Computed values

Q: What does DFT (r2SCAN) give for vacancy-mediated Co diffusion in palladium silicide (P6̄2m) (occupying the Pd lattice site, associated with a missing Pd atom) (remark: not checked against measurements)?
A: The E_b(solute–vacancy), with E_b > 0 for attraction is 0.10 eV.

Task: estimate the RPBE ΔSCF on r²SCAN+rVV10 geometries result for an O atom (in CH2O; bonded to C, and to 2 Rh of the surface) of the adsorbed product of the step OMe* → H2C=O* + H* (earlier: OMe is adsorbed alone) on bare Rh(111) (coverage 1.01 per nm²) (remark: the product may have lower forms).
Answer: O 1s core-level binding energy relative to E_F (calibrated against one experimental peak) 530.56 eV

Q: What does DFT (r2SCAN) give for an O atom (bonded to 4 In at 2.11 to 2.25 Å) in amorphous In-Ga oxide (In:Ga = 3:1) (defect-free, quenched sample 7) (remark: such values missed their lab check; a learned potential made the glass)?
A: The ¹⁷O QCC (C_Q) is 3.58 MHz and the EFG tensor asymmetry is 0.65.

Task: estimate the transition-state theory with Eckart tunneling on ωB97M-V//ωB97X-D3(BJ) result for gas-phase ligand exchange between SiCl₃CH₃ and Al(CH₃)₃ to form SiCl₂(CH₃)₂ and Al(CH₃)₂Cl (remark: not checked against measurements).
Answer: log₁₀ of the second-order rate constant (cm³ molecule⁻¹ s⁻¹) in the infinite-pressure limit at 100 °C -27.0, log₁₀ of the second-order rate constant (cm³ molecule⁻¹ s⁻¹) in the infinite-pressure limit at 200 °C -24.6, log₁₀ of the second-order rate constant (cm³ molecule⁻¹ s⁻¹) in the infinite-pressure limit at 300 °C -23.0 and log₁₀ of the second-order rate constant (cm³ molecule⁻¹ s⁻¹) in the infinite-pressure limit at 400 °C -21.8

Q: What does DFT (r2SCAN) give for an O atom (bonded to 3 In and 1 Zn; 3.37 Å from the defect) at interstitial H (charge -1; as a hydroxyl; nearest metals Ga at 2.4 Å, In at 2.8 Å, Zn at 2.9 Å, Zn at 3.0 Å and Ga at 3.6 Å) in a-In–Ga–Zn–O with cation ratio In:Ga:Zn = 3:2:1 (remark: such values missed their lab check; a learned potential made the glass; it may ionize in a larger cell; metals trap two of the electrons, and in HSE06 such forms are almost never as stable as charge +1; includes a lasting rearrangement of the glass)?
A: The ¹⁷O QCC (C_Q) is -2.63 MHz and the EFG tensor asymmetry is 0.53.

Q: What does DFT (r2SCAN) give for cleavage through a sheet of Al on Ru sites in the (0001) plane of Ru (P63/mmc) (15.79 Al per nm² or 1 per primitive cell of the plane, neutral cell, cut between atomic planes 2.13 Å apart, with Al on the relaxed surface after cleaving)?
A: The Bader charge on Al is 0.94 e, the closest Al-Ru contact is 2.624 angstrom and the height h_Al above the highest host surface atom is 2.11 angstrom.

Task: estimate the hybrid DFT (HSE06) result for an Ir-on-Si substitution in beta-silicon nitride (charge -2, spin 1/2, about C1 symmetry, nucleus: Si with 4 N at 1.63 to 1.75 Å, 3.16 Å from the atom with the most spin) (remark: the ground state is unsure).
Answer: atomic spin population (Voronoi partitioning) 0.006 electrons, local s-channel spin population (PAW-sphere projection) 0.001 electrons, p contribution to the site's PAW-sphere spin magnetisation 0.002 electrons and integrated d spin density inside the atomic PAW sphere 0.002 electrons

Task: estimate the HISS result for Mo on Ti's site in rutile TiO2 (P42/mnm) (net spin 0 μB at charge +2 and 1 μB at charge +1) (remark: depends on the cell's size; the host also self-traps holes; such values missed their lab check).
Answer: vertical emission energy for radiative hole capture at charge state +1 1.26 eV and vertical optical transition energy for hole ionization at q = +2 3.64 eV

Task: estimate the harmonic transition-state theory on rev-vdW-DF2 result for the reaction SiH3N(CH3)2* → N(CH3)2* + SiH3* on Ru/Si-terminated CsCl-type RuSi(110) precovered with 2.1 tmm per nm² (0.97 nm² cell, tmm: trimethylenemethane) (remark: this method missed its lab check on clean surfaces' barriers; the layer rearranges into a higher form than its reference, and a lower one may exist; only an estimate, as no saddle converged; may be too fast, as any rise to the separated fragments isn't counted).
Answer: decadic logarithm of the reactive sticking coefficient at 300 °C in the absence of blocking by the layer -4.4

Q: What does DD-PBE0 on HSE06 geometries give for the complex formed by a W-on-Hf substitution and a La-on-Zr substitution in ordered Hf₀.₅Zr₀.₅O₂ (Pc) (polar orthorhombic phase, Hf and Zr in alternate (001) planes, charge -2, spin 3/2, about C1 symmetry, nucleus: Zr with 7 O at 2.05 to 2.25 Å, 3.38 Å from the atom with the most spin) (remark: not checked against measurements)?
A: The ⁹¹Zr quadrupole coupling constant C_Q is -15.9 MHz.

Q: What does HSE06 ΔSCF on r²SCAN geometries give for a Zn atom (with a share of the trapped electrons; neighbours O at 1.97, 2.00 and 2.03 Å; nearest metal Ga at 2.37 Å; 2.61 Å from the defect) at interstitial H (charge -1; as a hydroxyl; nearest metals Zn at 2.4 Å, Zn at 2.5 Å, Zn at 2.6 Å, Zn at 2.6 Å and Ga at 3.2 Å) in a-GaZnO (Ga:Zn = 1:2) (remark: not checked against measurements; a learned potential made the glass; metals trap two of the electrons, and in HSE06 such forms are almost never as stable as charge +1; includes a lasting rearrangement of the glass; without the cell's charged background, about 0.2 eV higher per unit of positive charge)?
A: The zinc 2p core-level binding energy minus its mean value in the film without defects is -0.48 eV.

Q: What does r²SCAN+rVV10 give for the band of the rock of CH3 bonded to C (mixed with the C-C stretch of CH3 bonded to C; the 3rd highest in wavenumber of 3 such; 2 modes per cell) at the reacting site after the step AlMe2(OiPr) → AlMe(OiPr)* + Me* on bare molybdenum (110) substrate (simulation cell of 1.1 nm²) (remark: such values missed their lab check in r2SCAN+rVV10; the product may have lower forms)?
A: The intensity-weighted mean harmonic frequency is 912 cm^-1 and the ν̃_harm with H replaced by ²H is 685 cm^-1.

Q: What does DD-r²SCAN give for the complex formed by an As-on-Ge substitution and an As-on-Ge substitution in rutile germania (P4₂/mnm) (most stable configuration of each charge state) (remark: the pair may not be bound; not checked against measurements)?
A: The relaxation volume of the defect with charge +2, electron chemical potential at the VBM is -1.1 Å^3, the V_rel (q = +2, E_F = CBM) is 15.7 Å^3, the strain derivative of the defect formation energy, dE_f/dε, for biaxial tension in the (001) plane, q = +2, E_F at the VBM is -2 meV/% and the strain coefficient of the formation energy for uniaxial stress along [100], tension positive, charge state q = +2, E_F = VBM is -1 meV/%.

Q: What does r²SCAN+rVV10 give for the reaction N-H* + SiCl4 → N-SiCl3* + HCl (first ligand exchange) on AlN(101̄0), outermost Al atoms each bonded to one NH₂, outermost N atoms each bonded to one H (surface supercell of 0.93 nm²)?
A: The bond distance of the new Si-N bond in the product state is 1.71 angstrom.

Task: estimate the hybrid DFT (HSE06) result for Be on Si's site next to Mg on Si's site in 4H-SiC (P63mc) (4H polytype, charge 0, spin 1, on the hexagonal site of Si and the hexagonal site of Si, about C1 symmetry, nucleus: Si with 4 C at 1.84 to 1.90 Å, 1.87 Å from the atom with the most spin) (remark: may be spin-contaminated).
Answer: atomic spin population (Voronoi partitioning) 0.003 electrons, local s-channel spin population (PAW-sphere projection) -0.004 electrons, p contribution to the site's PAW-sphere spin magnetisation -0.003 electrons and integrated d spin density inside the atomic PAW sphere 0.010 electrons

Q: What does r²SCAN on HSE06 geometries give for a Ti-on-Hf substitution in hafnia (Pca2₁) (charge +2, spin 1, about C1 symmetry, nucleus: Hf with 7 O at 2.10 to 2.22 Å, 3.26 Å from the atom with the most spin) (remark: a lower, rearranged state exists; the electron may be partly the host's own)?
A: The atomic spin population (Voronoi partitioning) is -0.009 electrons.

Task: estimate the r²SCAN+rVV10 result for a gain peak (mostly the C-H stretch of CH bonded to two C and Hf) in the infrared difference spectrum (after less before, reacting groups only, field normal to the surface, 20 cm-1 line width) of the step Si-H* + Hf(MeCp)2Me(OMe) → Si-Hf(MeCp)2(OMe)* + CH4 on H–Si(100)(2×1) with one Si–H bond per dimer atom (simulation cell of 1.2 nm²) (remark: not checked against measurements; the product may have lower forms).
Answer: IR intensity gain per cell, expressed as a single line of equal peak height 2.6 km/mol

Task: estimate the DFT (r2SCAN) result for the complex formed by H in an interstitial position and a vacancy on the O sublattice in copper(I) oxide (Pn3̄m) (charge -1, C2v symmetry, local vibrational mode: the highest of 2).
Answer: mode kinetic energy fraction on the defect H 0.98 and vibration angle of the defect's H atom from a ⟨100⟩ direction 0 degrees

Q: What does RPBE on r²SCAN+rVV10 geometries give for one V atom on a free-standing 1H-WS₂ monolayer with an S tetravacancy, two adjacent sites vacant in both the top and bottom faces (remark: the same calculation in r2SCAN+rVV10 missed its lab check)?
A: The saddle-point energy for permeation relative to the free atom is -1.54 eV and the energy of the penetration transition state referenced to the adatom on the pristine sheet is 0.01 eV.

Task: estimate the rev-vdW-DF2 result for Al(CH3CH(CH2)CH3)(acac) adsorbed on Al/Ru-terminated RuAl(110) (acac: acetylacetonate).
Answer: shortest Al–Ru bond length between adsorbate and surface 2.48 angstrom, shortest Al_ads–Al_surf distance 2.81 angstrom, shortest H–Ru bond length between adsorbate and surface 1.95 angstrom, shortest C–Ru bond length between adsorbate and surface 2.18 angstrom, shortest O–Al bond length between adsorbate and surface 1.95 angstrom and Al–C bond length in the adsorbate 1.97 angstrom

Q: What does DFT (r2SCAN) give for the (111) surface of CuBe (Pm-3m) (15.4 Å slab, with a stepped cut in a cell of 3.78 × 6.54 Å, for the Be atom 0.61 Å below the outermost atom)?
A: The q_Bader is 1.38 e and the closest Be-Cu contact is 2.259 angstrom.

Task: estimate the HSE06 ΔSCF result for a Ga atom (bonded to 5 O at 1.85 to 2.29 Å; bonded to the added O; 1.4 Å into the amorphous InGa3Zn2O8 from the interface) at interstitial O (charge -2; 0.8 Å into the amorphous InGa3Zn2O8 from the interface) in a stack of all-amorphous Al₂O₃-on-InGa₃Zn₂O₈ stack (remark: atoms' shifts narrowly missed their lab check; one small model of the interface; includes a wider rearrangement of the stack; atoms move off their sites).
Answer: Ga 2p binding energy shift relative to the average inside the defect-free amorphous InGa₃Zn₂O₈ -0.64 eV

Task: estimate the r²SCAN+rVV10 on r²SCAN geometries result for cleavage along the (111) plane of aluminum antimonide (F4̄3m) (cleaved between atomic layers 2.67 Å apart, one surface Al-terminated and the other Sb-terminated) (remark: not checked against measurements).
Answer: maximum traction under rigid separation (estimated at the r2SCAN peak-traction opening) 13.6 GPa

Q: What does LC-ωPBE-D3(BJ)/SMD//B3LYP-D4 give for Si-Si bond cleavage in SiH(SiH₃)₂-SiH₃ (a cluster model of silicon) by F⁻ in aqueous solution (with 2 extra explicit water molecules and 1 M etchant, via an associative route) (remark: this method missed its lab check)?
A: The Gibbs free energy of the reactant complex relative to the separated reactants at 25 °C is 31.4 kJ mol⁻¹, the free energy of the Si–F bond-forming transition state TS1 relative to the isolated reactants at 25 °C is 58.1 kJ mol⁻¹, the Gibbs free energy at 25 °C of adduct intermediate Int1 referenced to the infinitely separated reactants is 54.0 kJ mol⁻¹, the Gibbs energy change from the separated reactants to transition state 2 (Si–Si bond scission) at 25 °C is 118.7 kJ mol⁻¹, the G(INT2) − G(separated reactants) at 25 °C (bond broken, new group on the center) is 104.8 kJ mol⁻¹ and the TS3 free energy relative to the reactants at infinite separation (Si-O bond-forming step with H transfer, T = 25 °C) is 114.7 kJ mol⁻¹.